First-principles data

ordered Si₀.₅Sn₀.₅ (P3m1, No. 156), P dopant on a Si site (next to 1 Si and 3 Sn), substitution level 1/12 | PET-OMat-S (machine-learned potential) | substitution energy -0.1 eV
titanium monosilicide (Cmmm, No. 65), Nb dopant on a Ti site, substitution level 1/16 | MACE-MPA-0 (machine-learned potential) | substitution energy 0.4 eV
TaMoSe₃Te (P3m1, No. 156), P dopant on a Se site (site 1 of 3), substitution level 1/12 | rev-vdW-DF2 | substitution energy 1.0 eV
GaSbP₆ (R3m, No. 160), Pb dopant on a Ga site, (0001) biaxial strain ε_∥ = +2% (ordered-cell indexing), 1 of 4 sublattice sites | PBEsol | substitution energy 0.3 eV
Bi3V3N8 (Pm), Sn substituting for V (site 3 of 3), 1 in 6 | PBE | substitution energy 4.0 eV
GePtS₂Se₂, Cl dopant on a Se site in a sheet, substitution level 1/12 | PBE (remark: doubtful: it includes the strain energy of another functional's geometry) | substitution energy 0.1 eV
CoNi₃Si₈ (Cmmm, No. 65), Fe dopant on a Ni site (site 1 of 2), substitution level 1/6 | revPBE (remark: doubtful: it includes the strain energy of another functional's geometry) | substitution energy -0.1 eV
Zr₂AlC MAX phase, N dopant on a C site, substitution level 1/8 | SevenNet-l3i5 (machine-learned potential) | substitution energy -1.8 eV